Computed values

According to DFT (r2SCAN), K3Tl3Bi2 [Cmcm] has a calculated band gap of 0.0 eV.
According to DFT (r2SCAN), Nb2Cr2C3 [C2/m] has a calculated band gap of 0.0 eV.
At the r2SCAN+rVV10 level, RuPtBe2 [Fm-3m] shows a calculated band gap of 0.0 eV.
According to hybrid DFT (HSE06), ZnMoO4 [P2/c] has a calculated band gap of 3.5 eV. In the lab, it shows a band gap of 3.22 eV (wolframite).